{"compound": "LuPtSn", "space_group": "P-62m", "method": "isotropic Eliashberg theory in PBEsol", "superconducting T_c within the isotropic approximation to Eliashberg theory [K]": 0.0}
{"compound": "rock-salt SnAs", "space_group": "Fm3̄m", "method": "isotropic Eliashberg theory in r2SCAN", "superconducting T_c within the isotropic approximation to Eliashberg theory [K]": 1.6, "experimental value": "superconducting temperature 3.5 K (NaCl structure)"}
{"compound": "ScYSe₂", "space_group": "R3̄m", "method": "isotropic Eliashberg theory in PBEsol", "superconducting T_c within the isotropic approximation to Eliashberg theory [K]": 5.9}
{"compound": "RhAcH₃", "space_group": "Pm3̄m", "method": "isotropic Eliashberg theory in PBEsol", "superconducting T_c within the isotropic approximation to Eliashberg theory [K]": 2.9}
{"compound": "Al₂BaGe₂", "space_group": "I4/mmm", "method": "isotropic Eliashberg theory in PBEsol", "superconducting T_c within the isotropic approximation to Eliashberg theory [K]": 0.0}
{"compound": "LiScIrGa", "space_group": "F-43m", "method": "isotropic Eliashberg theory in PBEsol", "superconducting T_c within the isotropic approximation to Eliashberg theory [K]": 1.7}
{"compound": "Mg3Pt2Hg", "space_group": "P4/mmm", "method": "isotropic Eliashberg theory in PBEsol", "superconducting T_c within the isotropic approximation to Eliashberg theory [K]": 0.0}
{"compound": "KYPt2As2", "space_group": "P63/mmc", "method": "isotropic Eliashberg theory in PBEsol", "superconducting T_c within the isotropic approximation to Eliashberg theory [K]": 5.8}
{"compound": "AlZn₂Li", "space_group": "Pmmn", "method": "isotropic Eliashberg theory in PBEsol", "superconducting T_c within the isotropic approximation to Eliashberg theory [K]": 0.0}
{"compound": "TiW2", "space_group": "I4/mmm", "method": "isotropic Eliashberg theory in PBEsol", "superconducting T_c within the isotropic approximation to Eliashberg theory [K]": 1.7}
{"compound": "LaRhSi2", "space_group": "Cmcm", "method": "isotropic Eliashberg theory in PBEsol", "superconducting T_c within the isotropic approximation to Eliashberg theory [K]": 3.2, "experimental value": "superconducting temperature 3.42 K (oC16 (CeNiSi2 type))"}
{"compound": "PdLaSi", "space_group": "P6̄m2", "method": "isotropic Eliashberg theory in PBEsol", "superconducting T_c within the isotropic approximation to Eliashberg theory [K]": 7.3}
{"compound": "TaSrN₂", "space_group": "P6₃/mmc", "method": "isotropic Eliashberg theory in PBEsol", "superconducting T_c within the isotropic approximation to Eliashberg theory [K]": 9.1}
{"compound": "RuLaN₂", "space_group": "P4/mmm", "method": "isotropic Eliashberg theory in PBEsol", "superconducting T_c within the isotropic approximation to Eliashberg theory [K]": 2.2}
{"compound": "RhPo₂", "space_group": "Pa3̄", "method": "isotropic Eliashberg theory in PBEsol", "superconducting T_c within the isotropic approximation to Eliashberg theory [K]": 2.7}
{"compound": "B33 PtHf", "space_group": "Cmcm", "method": "isotropic Eliashberg theory in r2SCAN", "superconducting T_c within the isotropic approximation to Eliashberg theory [K]": 0.0}
{"compound": "Be₅Rh", "space_group": "F4̄3m", "method": "isotropic Eliashberg theory in r2SCAN", "superconducting T_c within the isotropic approximation to Eliashberg theory [K]": 1.7}
{"compound": "ScSiS", "space_group": "P4/nmm", "method": "isotropic Eliashberg theory in PBEsol", "superconducting T_c within the isotropic approximation to Eliashberg theory [K]": 0.3}
{"compound": "AgLiB₂", "space_group": "R3m", "method": "isotropic Eliashberg theory in PBEsol", "superconducting T_c within the isotropic approximation to Eliashberg theory [K]": 13.8}
{"compound": "Hg₂NiLa", "space_group": "Cmcm", "method": "isotropic Eliashberg theory in PBEsol", "superconducting T_c within the isotropic approximation to Eliashberg theory [K]": 0.0}
{"compound": "AuRa", "space_group": "Fm3̄m", "method": "isotropic Eliashberg theory in PBEsol", "superconducting T_c within the isotropic approximation to Eliashberg theory [K]": 0.0}
{"compound": "HfP", "space_group": "Fm3̄m", "method": "isotropic Eliashberg theory in PBEsol", "superconducting T_c within the isotropic approximation to Eliashberg theory [K]": 3.2}
{"compound": "PtIrCsAs₂", "space_group": "I4̄m2", "method": "isotropic Eliashberg theory in PBEsol", "superconducting T_c within the isotropic approximation to Eliashberg theory [K]": 4.3}
{"compound": "GaTcZr", "space_group": "Imma", "method": "isotropic Eliashberg theory in PBEsol", "superconducting T_c within the isotropic approximation to Eliashberg theory [K]": 0.7}
{"compound": "Rh₆Sc₂C", "space_group": "Fm3̄m", "method": "isotropic Eliashberg theory in PBEsol", "superconducting T_c within the isotropic approximation to Eliashberg theory [K]": 0.0}
{"compound": "Ga₂RuLi", "space_group": "Fm3̄m", "method": "isotropic Eliashberg theory in PBEsol", "superconducting T_c within the isotropic approximation to Eliashberg theory [K]": 2.8}